Simulation summary

compound, symmetry, system, method, remark, Marcus capture barrier (hole capture at charge -1) [eV]
α-quartz SiO2, P3221, "Ga on Si's site, net spin 1 μB at charge 0 and 0 μB at charge -1", HSE06 hybrid DFT, "such barriers missed their lab check, and real ones can be far lower", 0.00